amorphous indium-gallium oxide (2:1 In:Ga), In atom (with a share of the trapped electrons; neighbours O at 2.12, 2.14, 2.19, 2.36 and 2.64 Å; nearest metal In at 2.84 Å; 1.74 Å from the defect) at an O vacancy (charge 0; the missing O was bonded to 2 In and 1 Ga; nearest metals In at 1.7 Å, In at 1.7 Å, Ga at 2.6 Å, Ga at 3.1 Å and Ga at 3.3 Å)
functional: r²SCAN
remark: such values missed their lab check, which had only other elements; a learned potential made the glass; it may ionize in a larger cell
quadrupole coupling C_Q of ¹¹⁵In: 230 MHz
field-gradient asymmetry η: 0.69